crystal, symmetry, case, theory, remark, result
black orthorhombic cesium lead iodide(010) surface, -, d_slab = 9.5 Å, LAK, -, E_vac − E_CBM 2.75 eV
orthorhombic BaSn2O3(001) surface, "Imma, No. 74", d_slab = 15.4 Å, DFT-PBEsol, -, surface energy σ 0.29 J/m2
trigonal CrMo3C2N2, "P3m1, No. 156", "neutral carbon vacancy defect (next to 6 Mo), supercell size: 32 atoms, reference: pure elements", DFT-PBEsol, -, defect formation enthalpy ΔH_f 1.79 eV
Fe2PdNi6, C2/m, "(001) surface, 14.3 Å film", DFT-HSE06, -, electron work function 4.11 eV
monoclinic ordered Ga0.5Al0.5As0.75Sb0.25, "Cm, No. 8", "neutral gallium vacancy defect (site 1 of 4), 48-atom supercell", DFT-PBEsol, "doubtful: the moment doesn't fit the electron count, so bands are partly filled on this k-mesh", net spin magnetization integrated over the cell 0.585 μ_B; maximum atom-resolved spin moment 0.076 μ_B
monoclinic Mo2As3, "C2/m, No. 12", -, DFT (LDA), -, mean density of states in a window of roughly ±0.4 eV centred on E_F 0.446 states/eV per atom
ordered Sn0.5Ge0.5Bi2Te4, -, "lead dopant on a bismuth site (site 2 of 2) in a sheet, 1-in-8 replacement", optB88-vdW, doubtful: it includes the strain energy of another functional's geometry, substitution energy E_sub 0.17 eV
CaB2SnO6, R-3, "neutral B vacancy, 40-atom cell", r2SCAN0, -, calculated E_gap (HOMO-LUMO) 3.969 eV; net spin magnetization integrated over the cell 3 μ_B; maximum atom-resolved spin moment 0.785 μ_B
LaPdSi, I41md, "(100) surface, 8.5 Å film", vdW-DF2, doubtful: it includes the strain energy of another functional's geometry, surface energy σ 1.20 J/m2
trigonal AgAl5, "P-3m1, No. 164", -, DFT-PBEsol, -, mean density of states in a window of roughly ±0.4 eV centred on E_F 0.382 states/eV per atom
Fr2Na3I5, C2/m, "(010) surface, 9.9 Å film", DFT-HSE06, doubtful: it includes the strain energy of another functional's geometry, surface energy σ 0.15 J/m2
orthorhombic TiRu6Al5, "Cmmm, No. 65", -, DFT-PBEsol, -, cell volume per atom 13.3 Å^3/atom
cubic HfMoCr4, "F-43m, No. 216", -, optB86b-vdW, -, mean density of states in a window of roughly ±0.4 eV centred on E_F 1.117 states/eV per atom
triclinic CdGa2Se2Te2, "P1, No. 1", "zinc dopant on a gallium site (site 1 of 2), 1-in-10 replacement", DFT (LDA), -, calculated widest gap in the density of states around E_F 0.958 eV; calculated E_gap (HOMO-LUMO) 0.000 eV
monoclinic ordered Sn0.25Ge0.75Se0.75Te0.25(010) surface, "Cm, No. 8", d_slab = 6.1 Å, DFT-HSE06, -, E_vac − E_CBM 4.07 eV
monoclinic germanium ditelluride(001) surface, "C2/c, No. 15", d_slab = 14.4 Å, HSE12s, doubtful: this k-mesh is coarse for a metal, ionisation energy 5.86 eV